Calculated properties

PET-OMAD-S (machine-learned potential) gives ZrAu2Al in Fm-3m a mean atomic volume of 18 Å³/atom. BEEF-vdW predicts that tetragonal ordered CdS0.2Se0.8 in I-4 has a mean atomic volume of 30 Å³/atom. MACE-MPA-0 (machine-learned potential) gives Ba2Ta2Se2OF2 in I4/mmm a mean atomic volume of 20 Å³/atom. HISS gives hexagonal Nb4GePN2 in P-6m2 a mean atomic volume of 13 Å³/atom. r2SCAN gives cubic Ti-Pd-Cu-Ga compound TiPdCuGa in F-43m a mean atomic volume of 14 Å³/atom. HSE12 predicts that rhombohedral In3Al4P4As3 in R3m has a mean atomic volume of 24 Å³/atom. PBEsol gives YbPdAg4 in F-43m a mean atomic volume of 18 Å³/atom. optB88-vdW predicts that tetragonal La-Zr-Ir compound LaZr2Ir2 in I4/mmm (at 2 GPa) has a mean atomic volume of 23 Å³/atom.